DFT results

compound & case & functional & remark & Ga 2p binding energy relative to the average for gallium in the defect-free film [eV] \\
\hline
low-density a-InGaZnO$_{4}$ (ρ = 4.75 g/cm³) & Ga atom (neighbours O at 1.84, 1.86 and 1.87 Å; H at 1.57 Å; nearest metal Zn at 3.14 Å; 1.57 Å from the defect) at an O vacancy holding one H (charge -1; as H on metal; the missing O was bonded to 2 In, 1 Ga and 1 Zn; nearest metals Zn at 2.1 Å, Ga at 2.2 Å, In at 2.6 Å, Ga at 3.2 Å and In at 3.2 Å) & HSE06 ΔSCF on r²SCAN geometries & not checked against measurements; a learned potential made the glass; it may ionize in a larger cell; metals trap two of the electrons, and in HSE06 such forms are almost never as stable as charge +1; includes a lasting rearrangement of the glass; without the cell's charged background, about 0.2 eV higher per unit of positive charge & -0.25 \\